- unsupported 6-cation-layer HfO2 (001) slab cleaved from the antipolar Pbca phase, indices based on a 10.0 × 5.2 × 5.0 Å unit cell, +3% in-plane biaxial strain, no adsorbates: r2SCAN on r2SCAN+rVV10 geometries (remark: not checked against measurements; it may have no barrier to the lower form; only metastable) surface energy σ (mean of both faces, relative to the equally strained crystal) 1.8 J m⁻², formation energy from unstrained monoclinic (P21/c) bulk 630.6 meV per cation, absolute vacuum-level difference between the two surfaces 0.00 eV